evGW0@PBEsol gives HfGeN₂O (No. 9) (-1.5% biaxial strain in the (001) plane, other dimensions held) a theoretical direct band gap of 5.127 eV.
DFT (PBEsol) predicts that Ca₁₀N₄SeS₃ (No. 1) has an electron band mass of 0.33 m0.
r2SCAN meta-GGA gives MgNbFeAl intermetallic (No. 216) a formation energy from the elements of 0.01 eV/atom.
r2SCAN meta-GGA gives HfSi₅CGe₅ (No. 156) a density of states N(E) averaged over approximately E_F ± 0.4 eV of 0.241 states/eV per atom.